With scalar-relativistic LDA, we obtain for an isolated neutral Kr–Tl atom pair (lowest electronic state found, relative to the separate atoms) (remark: not checked against measurements; lacks spin-orbit coupling, which matters here) an interaction energy at a separation of 1.8 Å of 11.69 eV, an interaction energy at a separation of 2 Å of 5.657 eV, an interaction energy at a separation of 2.2 Å of 2.657 eV, an interaction energy at a separation of 2.4 Å of 1.155 eV, an interaction energy at a separation of 2.6 Å of 0.416 eV and an interaction energy at a separation of 2.8 Å of 0.071 eV. With scalar-relativistic PBE0, we obtain for an isolated neutral S–W atom pair (lowest electronic state found, relative to the separate atoms) (remark: not checked against measurements) an interaction energy at a separation of 0.6 Å of 891.9 eV, an interaction energy at a separation of 0.7 Å of 526.6 eV and an interaction energy at a separation of 0.8 Å of 323.1 eV. Calculations on an isolated pair of neutral Y and Ag atoms (lowest electronic state found, relative to the separate atoms) with scalar-relativistic CCSD(T) (remark: not checked against measurements) yield an interaction energy at a separation of 0.4 Å of 5219.6 eV, an interaction energy at a separation of 0.45 Å of 3674.0 eV, an interaction energy at a separation of 0.5 Å of 2668.5 eV, an interaction energy at a separation of 0.6 Å of 1523.0 eV, an interaction energy at a separation of 0.7 Å of 914.4 eV and an interaction energy at a separation of 0.8 Å of 547.7 eV. Calculations on an isolated pair of neutral C and Tl atoms (lowest electronic state found, relative to the separate atoms) with scalar-relativistic r2SCAN (remark: not checked against measurements) yield an interaction energy at a separation of 0.5 Å of 791.6 eV, an interaction energy at a separation of 0.6 Å of 445.6 eV and an interaction energy at a separation of 0.7 Å of 257.5 eV. Calculations on an isolated neutral Tc–Ag atom pair (lowest electronic state found, relative to the separate atoms) with scalar-relativistic r2SCAN (remark: not checked against measurements; r2SCAN's free Tc atom has a configuration that isn't the lowest in CCSD(T)) yield an interaction energy at a separation of 1.1 Å of 129.6 eV, an interaction energy at a separation of 1.2 Å of 83.37 eV, an interaction energy at a separation of 1.3 Å of 54.27 eV, an interaction energy at a separation of 1.4 Å of 35.52 eV, an interaction energy at a separation of 1.5 Å of 23.22 eV and an interaction energy at a separation of 1.6 Å of 14.90 eV. With scalar-relativistic LDA, we obtain for an isolated neutral H–Mn atom pair (lowest electronic state found, relative to the separate atoms) (remark: not checked against measurements) an interaction energy at a separation of 0.25 Å of 391.4 eV, an interaction energy at a separation of 0.3 Å of 260.4 eV, an interaction energy at a separation of 0.35 Å of 177.5 eV, an interaction energy at a separation of 0.4 Å of 123.7 eV, an interaction energy at a separation of 0.45 Å of 87.97 eV and an interaction energy at a separation of 0.5 Å of 63.68 eV. With scalar-relativistic r2SCAN, we obtain for an isolated neutral Tc–Au atom pair (lowest electronic state found, relative to the separate atoms) (remark: not checked against measurements; r2SCAN's free Tc atom has a configuration that isn't the lowest in CCSD(T)) an interaction energy at a separation of 1.1 Å of 161.0 eV, an interaction energy at a separation of 1.2 Å of 101.5 eV, an interaction energy at a separation of 1.3 Å of 64.52 eV, an interaction energy at a separation of 1.4 Å of 41.34 eV, an interaction energy at a separation of 1.5 Å of 26.36 eV and an interaction energy at a separation of 1.6 Å of 16.19 eV. With scalar-relativistic LDA, we obtain for an isolated pair of neutral Nb and I atoms (lowest electronic state found, relative to the separate atoms) (remark: not checked against measurements) an interaction energy at a separation of 0.35 Å of 8416.0 eV, an interaction energy at a separation of 0.4 Å of 5774.5 eV, an interaction energy at a separation of 0.45 Å of 4145.5 eV, an interaction energy at a separation of 0.5 Å of 3084.6 eV, an interaction energy at a separation of 0.6 Å of 1776.4 eV and an interaction energy at a separation of 0.7 Å of 1031.1 eV. With scalar-relativistic CCSD(T), we obtain for an isolated neutral Ne–Kr atom pair (lowest electronic state found, relative to the separate atoms) (remark: the same calculation in r2SCAN missed its lab check on noble gases' repulsion below 80 eV) an interaction energy at a separation of 1.6 Å of 9.081 eV, an interaction energy at a separation of 1.8 Å of 4.552 eV, an interaction energy at a separation of 2 Å of 2.211 eV, an interaction energy at a separation of 2.2 Å of 1.047 eV, an interaction energy at a separation of 2.4 Å of 0.484 eV and an interaction energy at a separation of 2.6 Å of 0.218 eV. Calculations on an isolated neutral Li–Mo atom pair (lowest electronic state found, relative to the separate atoms) with scalar-relativistic LDA (remark: not checked against measurements) yield an interaction energy at a separation of 2.4 Å of -1.208 eV. With scalar-relativistic ωB97M-V, we obtain for an isolated neutral Mg–Tc atom pair (lowest electronic state found, relative to the separate atoms) (remark: not checked against measurements) an interaction energy at a separation of 1.8 Å of 3.432 eV, an interaction energy at a separation of 2 Å of 1.420 eV, an interaction energy at a separation of 2.2 Å of 0.592 eV and an interaction energy at a separation of 2.4 Å of 0.116 eV. With scalar-relativistic r2SCAN, we obtain for an isolated pair of neutral B and Hg atoms (lowest electronic state found, relative to the separate atoms) (remark: not checked against measurements) an interaction energy at a separation of 0.5 Å of 655.8 eV, an interaction energy at a separation of 0.6 Å of 378.3 eV, an interaction energy at a separation of 0.7 Å of 222.5 eV, an interaction energy at a separation of 0.8 Å of 132.6 eV, an interaction energy at a separation of 0.9 Å of 80.87 eV and an interaction energy at a separation of 1 Å of 50.45 eV. Calculations on an isolated neutral V–Hf atom pair (lowest electronic state found, relative to the separate atoms) with scalar-relativistic PBE0 (remark: not checked against measurements; lacks spin-orbit coupling, which matters here) yield an interaction energy at a separation of 1.6 Å of 3.503 eV, an interaction energy at a separation of 1.8 Å of -0.241 eV and an interaction energy at a separation of 2 Å of -1.152 eV. With scalar-relativistic MP2, we obtain for an isolated neutral Ti–Ir atom pair (lowest electronic state found, relative to the separate atoms) (remark: not checked against measurements) an interaction energy at a separation of 0.4 Å of 4338.6 eV, an interaction energy at a separation of 0.45 Å of 3038.3 eV, an interaction energy at a separation of 0.5 Å of 2186.4 eV, an interaction energy at a separation of 0.6 Å of 1202.1 eV, an interaction energy at a separation of 0.7 Å of 675.4 eV and an interaction energy at a separation of 0.8 Å of 382.6 eV. With scalar-relativistic CCSD(T), we obtain for an isolated neutral Mn–Pd atom pair (lowest electronic state found, relative to the separate atoms) (remark: not checked against measurements) an interaction energy at a separation of 1.3 Å of 28.59 eV, an interaction energy at a separation of 1.4 Å of 18.65 eV, an interaction energy at a separation of 1.8 Å of 1.235 eV and an interaction energy at a separation of 2 Å of -0.856 eV. Calculations on an isolated neutral P–Rh atom pair (lowest electronic state found, relative to the separate atoms) with scalar-relativistic PBE0 (remark: not checked against measurements) yield an interaction energy at a separation of 1.1 Å of 58.54 eV, an interaction energy at a separation of 1.2 Å of 34.63 eV, an interaction energy at a separation of 1.3 Å of 19.87 eV, an interaction energy at a separation of 1.4 Å of 10.46 eV, an interaction energy at a separation of 1.5 Å of 4.603 eV and an interaction energy at a separation of 1.6 Å of 1.025 eV.